Cl-covered m-HfO₂(1̄11) (terminal: 2.3 nm⁻², bridging: 6.9 nm⁻²), reaction Cl* + Hf(NMe2)4 → NMe2* + HfCl(NMe2)3 (Hf(NMe2)4 = tetrakis(dimethylamido)hafnium), 1.31 nm² cell, gas at 10 Pa by transition-state theory on rev-vdW-DF2//r2SCAN+rVV10 (remark: this method missed its lab check on sticking probabilities; a lower path may exist; includes the strain of a crowded layer) → Arrhenius activation energy for reaction from the adsorbed state (250 °C) 1.41 eV, log10(k/s⁻¹) from the adsorbed state at 250 °C -3.9, decadic logarithm of the reverse reaction rate constant, k in s⁻¹, at 250 °C -2.8, log10 of the reactive sticking probability at 250 °C -18.1